DFT results

Task: estimate the r2SCAN+rVV10 result for a freestanding (110)-oriented film of rocksalt AlN (Fm-3m, 9 cation layers thick) (clean surface) (remark: not checked against measurements).
Answer: average bond distance in metal layer 1 counting inward from the surface (mean of top and bottom) 1.958 angstrom, average bond distance in metal layer 2 counting inward from the surface (mean of top and bottom) 1.995 angstrom, average bond distance in metal layer 3 counting inward from the surface (mean of top and bottom) 2.017 angstrom, average bond distance in metal layer 4 counting inward from the surface (mean of top and bottom) 2.012 angstrom and average bond distance in metal layer 5 counting inward from the surface (mean of top and bottom) 2.016 angstrom

Q: What does r2SCAN+rVV10 give for polar orthorhombic (Pca21) HfO2 with Al on 6.25% of the cation sites and compensating vacancies on 1.56% of the O sites ((111) film at -2% biaxial strain, one quasi-random Hf30Al2O63 cell, uniform polarization reversal with oxygen crossing the cation planes, through Pbcm) (remark: not checked against measurements; the polar phase is strongly distorted)?
A: The ferroelectric switching barrier is 137.7 meV per formula unit, the end-point energy difference of the switching path (final minus initial) at fixed dopant arrangement is 11.5 meV per formula unit, the ferroelectric polarization P$_s$ along c, half of the total reversal 2P_s is 76.7 μC/cm2 and the projection of the spontaneous electric polarisation onto the film normal is 46.3 μC/cm2.

Q: What does DFT (r2SCAN) give for a Ga atom (bonded to 4 O; 2.79 Å from the defect) at interstitial H (charge -1; as a hydroxyl; nearest metals Ga at 2.4 Å, Ga at 2.5 Å, Zn at 2.5 Å, Ga at 2.8 Å and In at 2.8 Å) in InGaZnO$_4$ quenched into the amorphous state at 3 K ps⁻¹ (remark: such values missed their lab check; a learned potential made the glass; the structure isn't a minimum in HSE06; metals trap two of the electrons, and in HSE06 such forms are almost never as stable as charge +1; includes a lasting rearrangement of the glass)?
A: The C_Q(⁷¹Ga) is -18.7 MHz and the EFG asymmetry parameter η is 0.74.

Task: estimate the LC-ωPBE-D3(BJ)/SMD//B3LYP-D4 with no outer waters result for the aqueous conversion of [Hf(C3H6NO2)(OH)3(H2O)] (distorted octahedral, singlet, ligand bound by 1 amine N and 1 carboxyl O) to [Hf(C3H7NO2)(OH)4(H2O)] (octahedral, singlet, ligand bound by 1 carboxyl O, protonated at amine N) (balanced by liquid water; ligand, in any protonation state: β-alaninate) (remark: not checked against measurements).
Answer: standard ΔG at 25 °C 9.6 kJ mol⁻¹

Q: What does rev-vdW-DF2 give for the reaction 8/3 RhAl(s) + Rh(acac)(CO)2(g) → 4/3 Al2O3(s) + 11/3 Rh(s) + 21/4 C(s) + 7/4 CH4(g) (acac: acetylacetonate) (remark: this method missed its lab check, putting depositions too far uphill)?
A: The reaction energy from total electronic energies is -10.55 eV, the reaction free energy at 200 °C with each gas at 1 bar is -10.14 eV, the reaction free energy at 300 °C with each gas at 1 bar is -10.03 eV and the reaction free energy at 400 °C with each gas at 1 bar is -9.92 eV.

Q: What does ωB97M-V//r2SCAN+rVV10 give for AlCl3 adsorbed on a free monolayer of h-BN (coverage 0.74 per nm², intact) (remark: not checked against measurements)?
A: The ΔE$_{ads}$ relative to ½ Al$_2$Cl$_6$(g) is -0.22 eV.

Q: What does r2SCAN on PBEsol geometries give for Hf solute substituting for Cu at the 60° dislocation with Burgers vector 1/2⟨110⟩ in cubic copper (Cu) (Fm$\bar{3}$m, #225) (dislocation with b = 1/2⟨110⟩ lying along ⟨110⟩ in the (111) slip plane, defect–image distance 7.6 Å along the line) (remark: this method missed its lab check)?
A: The dislocation binding energy E$_b$ (E$_b$ > 0 means attraction) is 0.49 eV.

Q: What does r2SCAN+rVV10 give for an unsupported (001) nanosheet comprising 2 cationic layers of m-Hf$_{0.5}$Zr$_{0.5}$O$_2$ (P21/c) (Hf/Zr/Hf/Zr plane sequence, bare faces) (remark: not checked against measurements; it may have no barrier to the lower form; only metastable; the k-mesh can miss a band edge)?
A: The electron affinity (EA) from the bulk conduction band minimum, higher-vacuum-level face is 3.05 eV and the EA (bulk band edge, lower-vacuum-level surface) is 2.96 eV.

Task: estimate the ωB97X-D3(BJ) result for the transition state of the gas-phase reaction Hf(MeCp)2(CH3)2 + cyclo[NHSiH2NHSiH2] → Hf(cyclo[NSiH2NHSiH2])(MeCp)2(CH3) + CH4 (singlet path; second reactant: a molecular model of a silazane ring of two Si; surface modeled: silicon nitride).
Answer: d(H–C) of the forming bond 1.46 angstrom and H–C Mayer bond order (forming bond) 0.42

Q: What does RPBE-D3//r2SCAN+rVV10 give for InEt3 adsorbed on bare wurtzite ZnO(10-10) (molecular adsorbate, areal density 0.75 nm⁻²) (remark: not checked against measurements; partly dissociated, with a bond stretched by over 18%; at best metastable, as a reacted form is lower in r2SCAN+rVV10)?
A: The E$_{ads}$ (negative for stable adsorption) is -2.21 eV.

Q: What does hybrid DFT (HSE06) give for the point defect $\mathrm{Ar_{i}}$ in wurtzite gallium(III) nitride (remark: the carriers may be the host's own; a lower state may be missing; the host's gap may be too narrow; this method missed its lab check)?
A: The (1+/2+) thermodynamic transition level above the valence band edge is 0.72 eV, the (1+/2+) thermodynamic transition level below the conduction band edge is 2.50 eV, the (0/1+) thermodynamic transition level above the valence band edge is 1.37 eV and the donor ionization energy (0/1+) is 1.84 eV.

Task: estimate the ωB97M-V//ωB97X-D3(BJ) result for the gas-phase dissociative electron attachment e⁻ + ZnEt(OSiH3) → ZnEt⁻ + SiH3O (remark: not checked against measurements).
Answer: thermodynamic threshold energy at 0 K 3.82 eV